Simulation summary

crystal, space group, case, expt., method, result
MgIn2S4, Imma, -, "MgIn2S4 (spinel, Fd-3m): density = 4.132 g/cm³ (X-ray density)", DFT (r2SCAN), density 4.08 g/cm³; energy above competing phases -8 meV/atom; cohesive energy 3.65 eV/atom
LaRh5Si2, Immm, -, -, DFT (r2SCAN), density 9.16 g/cm³; energy above competing phases 18 meV/atom; cohesive energy 5.89 eV/atom; states at Fermi level 0.49 per eV per atom
TaV2Te6, C2/m, -, -, r²SCAN+rVV10, density 7.36 g/cm³; energy above competing phases 59 meV/atom; cohesive energy 4.14 eV/atom; states at Fermi level 0.37 per eV per atom
ordered In1.5Ga0.5O3, Ia-3, no spin, -, DFT (r2SCAN), density 6.91 g/cm³; cohesive energy 4.56 eV/atom
AgCuI2, I-42d, -, -, DFT (r2SCAN), density 5.66 g/cm³; energy above competing phases 15 meV/atom; cohesive energy 2.56 eV/atom
NbWO5, C2/c, -, -, r²SCAN+U, density 6.91 g/cm³; energy above competing phases 32 meV/atom
ordered Hg0.2Cd0.8S, P63mc, no spin, "Hg0.2Cd0.8S (phase not stated): density = 5.492 g/cm³ (orthorhombic, calculated from X-ray cell)", DFT (r2SCAN), density 5.27 g/cm³; cohesive energy 2.64 eV/atom
Nd4ZrN5, I4, -, -, DFT (r2SCAN), density 7.63 g/cm³; energy above competing phases 12 meV/atom; states at Fermi level 0.17 per eV per atom
Mg7MnSc16O32, P-43m, -, -, r²SCAN0, density 3.64 g/cm³; energy above competing phases 44 meV/atom
Li2Ni4Si4O13, P-1, -, -, r²SCAN+U, density 4.03 g/cm³; energy above competing phases 32 meV/atom
rhombohedral Sb2Te3, R-3m, -, "density = 6.52 g/cm³ (rhombohedral, 298 K)", r²SCAN+D4, density 6.28 g/cm³; energy above competing phases -36 meV/atom
ordered ScTe0.75Se0.25, Cmmm, -, -, r²SCAN+rVV10, density 5.56 g/cm³; energy above competing phases 73 meV/atom; cohesive energy 4.81 eV/atom; states at Fermi level 0.61 per eV per atom
Bi3InS6, P21/m, -, -, r²SCAN+rVV10, density 6.33 g/cm³; energy above competing phases 45 meV/atom; cohesive energy 3.37 eV/atom
EuGaSn, P63/mmc, -, -, DFT (r2SCAN), density 7.04 g/cm³; energy above competing phases -37 meV/atom; cohesive energy 3.43 eV/atom; states at Fermi level 0.22 per eV per atom
Ba8Sb4H2O, I4/mmm, -, -, r²SCAN+rVV10, density 5.25 g/cm³; energy above competing phases 6 meV/atom; cohesive energy 3.87 eV/atom
Gd7Ir2Te2, Imm2, -, -, r²SCAN+rVV10, density 9.59 g/cm³; energy above competing phases -1 meV/atom; cohesive energy 5.54 eV/atom; states at Fermi level 0.59 per eV per atom
W2Ni3Si, P63/mmc, -, -, DFT (r2SCAN), density 13.17 g/cm³; energy above competing phases 7 meV/atom; cohesive energy 6.06 eV/atom; states at Fermi level 0.66 per eV per atom
Li4Ca3Si2N6, C2/m, -, -, DFT (r2SCAN), density 2.87 g/cm³; energy above competing phases -28 meV/atom; cohesive energy 4.53 eV/atom
LuAl7C32N16H32Br24, C2, -, -, r²SCAN+D4, density 2.76 g/cm³; energy above competing phases 208 meV/atom
MgCdZn2O4, I-42m, -, -, DFT (r2SCAN), density 5.39 g/cm³; energy above competing phases 72 meV/atom; cohesive energy 3.94 eV/atom
CuIn31O32, I4mm, -, -, DFT (r2SCAN), density 5.91 g/cm³; energy above competing phases 50 meV/atom; cohesive energy 4.14 eV/atom
Sm8Pd7SnSb16, I-4m2, no spin, -, DFT (r2SCAN), density 8.53 g/cm³; states at Fermi level 0.435 per eV per atom
ordered Mg0.8Cd0.2S, I-4m2, -, -, DFT (r2SCAN), density 2.65 g/cm³; energy above competing phases 27 meV/atom; cohesive energy 3.75 eV/atom
La2Cu2In, P4/mbm, -, -, DFT-PBEsol, density 7.43 g/cm³; energy above competing phases -4 meV/atom; states at Fermi level 0.74 per eV per atom
ZnSc11W12O48, P1, -, -, r²SCAN+U, density 6.99 g/cm³; energy above competing phases 11 meV/atom
Sm2SnI2, R-3m, -, -, r²SCAN+rVV10, density 6.14 g/cm³; energy above competing phases -43 meV/atom
Mg2SiO4, Fd-3m, -, density = 3.548 g/cm³ (γ-spinel), DFT (r2SCAN), density 3.58 g/cm³; energy above competing phases 53 meV/atom; cohesive energy 5.80 eV/atom
Sc3Sb2Te, Immm, -, -, DFT (r2SCAN), density 5.50 g/cm³; energy above competing phases 15 meV/atom; cohesive energy 4.45 eV/atom; states at Fermi level 0.38 per eV per atom
TiTaN, P-3m1, -, -, DFT (r2SCAN), density 10.47 g/cm³; energy above competing phases 66 meV/atom; cohesive energy 7.05 eV/atom; states at Fermi level 0.31 per eV per atom
NaAgO, I4/mmm, -, -, DFT (r2SCAN), density 4.77 g/cm³; energy above competing phases -37 meV/atom; cohesive energy 3.17 eV/atom
SmRuGe, P4/nmm, -, -, DFT (r2SCAN), density 8.71 g/cm³; energy above competing phases 33 meV/atom; states at Fermi level 0.70 per eV per atom
Zn16RuSi15O48, P1, -, -, DFT (r2SCAN), density 4.35 g/cm³; energy above competing phases 65 meV/atom; cohesive energy 5.31 eV/atom